First-principles data

PBEsol predicts that polar orthorhombic ZrO₂ (space group 29) with a cation-site C fraction of 6.25% (fully relaxed, single Zr₃₀C₂O₆₄ SQS) has a mean static permittivity (at fixed strain) of 24.8, a static permittivity along the long axis a (at fixed strain) of 21.7, a static permittivity along b (at fixed strain) of 25.5 and a static permittivity along the polar axis c (at fixed strain) of 27.2.